Calculated properties

Within GGA-PBEsol, the (101) IrZn4 surface (I4/m) is found to have a surface energy of 1.38 J/m^2.

Within r²SCAN, the (01-1) surface of Lu7Bi8AlO32 (C2) (remark: may be polar) is found to have a surface energy of 1.07 J/m^2.

Within r²SCAN, the (111) Th2Ni5B4 surface (C2/m) (NM calculation) is found to have a surface energy of 2.02 J/m^2.

The (170) surface of CaPdSn2 (Cmcm) was studied in r²SCAN, where its surface energy equals 0.67 J/m^2.

Within r²SCAN+rVV10, the (201) surface of CuTeSe (P213) is found to have a surface energy of 0.44 J/m^2.

the (010) Te2SeO7 surface (Pmn21) was studied in r²SCAN+D4, where its surface energy equals 0.33 J/m^2.

The (100) surface of CaAuBi (F-43m) was studied in r²SCAN+rVV10, where its surface energy equals 0.82 J/m^2.

Within r²SCAN, the (010) Pd8AgAu2 surface (C2/m) is found to have a surface energy of 1.57 J/m^2.